Zn2Hg3Se2Te3 [No. 44] was studied in DFT-r2SCAN, where its V/N equals 30.1 Å3/atom.
MoKCs2Br6 [No. 225] was studied in DFT-PBEsol, where its V/N equals 35.8 Å3/atom.
Within PBEsol+DMFT, Mn2CoGe [F-43m] (at 12 GPa) is found to have a largest screened d-shell local moment in the paramagnetic phase of 2.790 μ_B and an instantaneous d-shell moment (maximum over sites) of 3.110 μ_B.
CuGaBaS3 [No. 63] was studied in PET-MAD-S 1.6 (machine-learned potential), where its K0 equals 62 GPa.
Within DFT-PBEsol, ZnHg4S4Se [P1] (remark: doubtful: two programs disagree under PBEsol) is found to have a V/N of 24.8 Å3/atom.
C10H18Br2N4S2Sn [No. 2] (under 1.5 GPa pressure) was studied in r2SCAN+D3(BJ) (remark: doubtful: the cells may differ in a second way, such as a distortion that only some of them made, so their differences needn't come from the stated change), where its lowest ω_opt(Γ) (< 0 if imaginary) equals -93.35 cm-1.
In6N2P3Sb [No. 6] was studied in PET-OMat-S (machine-learned potential), where its lowest ω_opt(Γ) (< 0 if imaginary) equals 39.71 cm-1.
NiZn2O3 [No. 164] was studied in rigid-ion Morse (force field) (remark: without LO-TO splitting), where its highest phonon wavenumber at q = 0 (without LO–TO splitting) equals 702 cm-1.